{"formula": "AlBiSe3", "sg": "No. 40", "xc": "r²SCAN+rVV10", "bismuth 6s occupation number per atom": 2.0, "barycentre of the filled part of the Bi 6s band referenced to the valence band edge Ev [eV]": -9.99, "bismuth 6p occupation number per atom": 2.3, "aluminum 3p occupation number per atom": 1.7, "selenium 4p occupation number per atom": 4.6, "barycentre of the filled part of the Se 4p band referenced to the valence band edge Ev [eV]": -2.22}
{"formula": "Au4Pd3Ca2", "sg": "No. 69", "xc": "r²SCAN", "palladium 4d occupation number per atom": 9.5, "occupied Pd 4d band centre relative to EF [eV]": -2.59, "gold 5d occupation number per atom": 9.8, "occupied Au 5d band centre relative to EF [eV]": -4.26}
{"formula": "Ga4PtNi", "sg": "No. 123", "xc": "r²SCAN", "nickel 3d occupation number per atom": 8.9, "occupied Ni 3d band centre relative to EF [eV]": -2.21, "platinum 5d occupation number per atom": 8.9, "occupied Pt 5d band centre relative to EF [eV]": -3.99, "gallium 4s occupation number per atom": 1.1, "occupied Ga 4s band centre relative to EF [eV]": -6.78}
{"formula": "NiTcLaSi2", "sg": "No. 119", "xc": "r²SCAN", "lanthanum 5d occupation number per atom": 2.2, "occupied La 5d band centre relative to EF [eV]": -2.85, "lanthanum 4f occupation number per atom": 0.2, "occupied La 4f band centre relative to EF [eV]": -2.03, "technetium 4d occupation number per atom": 6.4, "occupied Tc 4d band centre relative to EF [eV]": -2.31}
{"formula": "Zn12Tm", "sg": "No. 139", "xc": "r²SCAN", "thulium 5d occupation number per atom": 3.2, "occupied Tm 5d band centre relative to EF [eV]": -2.29, "zinc 3d occupation number per atom": 10, "occupied Zn 3d band centre relative to EF [eV]": -7.87}
{"formula": "PtFe4Ti5", "sg": "No. 123", "xc": "r²SCAN", "titanium 3d occupation number per atom": 2.9, "occupied Ti 3d band centre relative to EF [eV]": -2.12, "iron 3d occupation number per atom": 6.9, "occupied Fe 3d band centre relative to EF [eV]": -2.10, "platinum 5d occupation number per atom": 8.9, "occupied Pt 5d band centre relative to EF [eV]": -4.47}
{"formula": "MgCu2SiSeS3", "sg": "No. 8", "xc": "r²SCAN", "copper 3d occupation number per atom": 9.8, "barycentre of the filled part of the Cu 3d band referenced to the valence band edge Ev [eV]": -1.68, "silicon 3p occupation number per atom": 2.2, "selenium 4p occupation number per atom": 4.9, "barycentre of the filled part of the Se 4p band referenced to the valence band edge Ev [eV]": -3.51, "sulfur 3p occupation number per atom": 4.9}
{"formula": "MnMgNa2F6", "sg": "No. 14", "xc": "r²SCAN+U", "manganese 3d occupation number per atom": 5.1, "barycentre of the filled part of the Mn 3d band referenced to the valence band edge Ev [eV]": -1.65, "fluorine 2p occupation number per atom": 5.8, "barycentre of the filled part of the F 2p band referenced to the valence band edge Ev [eV]": -4.14}
{"formula": "Ti2ZnPbO6", "sg": "No. 15", "xc": "r²SCAN", "lead 6s occupation number per atom": 1.9, "barycentre of the filled part of the Pb 6s band referenced to the valence band edge Ev [eV]": -5.43, "lead 6p occupation number per atom": 0.8, "barycentre of the filled part of the Pb 6p band referenced to the valence band edge Ev [eV]": -3.26, "zinc 3d occupation number per atom": 9.9, "barycentre of the filled part of the Zn 3d band referenced to the valence band edge Ev [eV]": -4.72}
{"formula": "MnInBr2Cl", "sg": "P21/m", "xc": "r²SCAN+U+rVV10", "manganese 3d occupation number per atom": 5.2, "barycentre of the filled part of the Mn 3d band referenced to the valence band edge Ev [eV]": -3.48, "indium 5s occupation number per atom": 1.9, "barycentre of the filled part of the In 5s band referenced to the valence band edge Ev [eV]": -2.00, "indium 5p occupation number per atom": 0.8, "bromine 4p occupation number per atom": 5.5}
{"formula": "Ag2SnSe2S", "sg": "Cmc21", "xc": "r²SCAN+rVV10", "silver 4d occupation number per atom": 9.8, "barycentre of the filled part of the Ag 4d band referenced to the valence band edge Ev [eV]": -3.37, "tin 5s occupation number per atom": 1.3, "barycentre of the filled part of the Sn 5s band referenced to the valence band edge Ev [eV]": -8.66, "tin 5p occupation number per atom": 2.0, "selenium 4p occupation number per atom": 4.7}
{"formula": "MoBaF7", "sg": "No. 14", "xc": "r²SCAN+U", "barium 5p occupation number per atom": 5.9, "barycentre of the filled part of the Ba 5p band referenced to the valence band edge Ev [eV]": -10.00, "molybdenum 4d occupation number per atom": 3.1, "barycentre of the filled part of the Mo 4d band referenced to the valence band edge Ev [eV]": -5.36, "fluorine 2p occupation number per atom": 5.6, "barycentre of the filled part of the F 2p band referenced to the valence band edge Ev [eV]": -3.86}
{"formula": "Y6P2Te3Se", "sg": "No. 12", "xc": "r²SCAN+rVV10", "yttrium 4d occupation number per atom": 2.1, "phosphorus 3p occupation number per atom": 3.9, "occupied P 3p band centre relative to EF [eV]": -3.54, "tellurium 5s occupation number per atom": 1.6, "occupied Te 5s band centre relative to EF [eV]": -12.50, "tellurium 5p occupation number per atom": 4.6}
{"formula": "In5Pd2Sc4", "sg": "No. 10", "xc": "r²SCAN", "scandium 3d occupation number per atom": 1.8, "occupied Sc 3d band centre relative to EF [eV]": -1.95, "palladium 4d occupation number per atom": 9.2, "occupied Pd 4d band centre relative to EF [eV]": -3.75, "indium 5s occupation number per atom": 1.2, "occupied In 5s band centre relative to EF [eV]": -5.64}
{"formula": "Sn3BaI8", "sg": "No. 166", "xc": "r²SCAN+rVV10", "barium 5p occupation number per atom": 6.0, "barycentre of the filled part of the Ba 5p band referenced to the valence band edge Ev [eV]": -12.69, "tin 5s occupation number per atom": 2.0, "barycentre of the filled part of the Sn 5s band referenced to the valence band edge Ev [eV]": -5.37, "tin 5p occupation number per atom": 1.7, "iodine 5p occupation number per atom": 5.3}
{"formula": "Mn2K3F7", "sg": "No. 139", "xc": "r²SCAN+U", "potassium 3p occupation number per atom": 6.0, "barycentre of the filled part of the K 3p band referenced to the valence band edge Ev [eV]": -12.67, "manganese 3d occupation number per atom": 5.2, "barycentre of the filled part of the Mn 3d band referenced to the valence band edge Ev [eV]": -1.67, "fluorine 2p occupation number per atom": 5.8, "barycentre of the filled part of the F 2p band referenced to the valence band edge Ev [eV]": -4.12}